Computed values

[r2SCAN+rVV10] bilayer NbSe3: normal stiffness Kn = 76.3 GPa/nm, shear stiffness per unit area = 17.2 GPa/nm, spacing between the closest atomic planes of the two layers = 3.14 Å
[r2SCAN+rVV10] Nb3SBr7 bilayer (remark: this method failed a lab check: normal stiffness): normal stiffness Kn = 54.1 GPa/nm
[r2SCAN+rVV10] NbF4 bilayer (remark: this method failed a lab check: normal stiffness): normal stiffness Kn = 109 GPa/nm
[r2SCAN+rVV10] CuCl(OH) bilayer (remark: this method failed a lab check: normal stiffness): normal stiffness Kn = 108 GPa/nm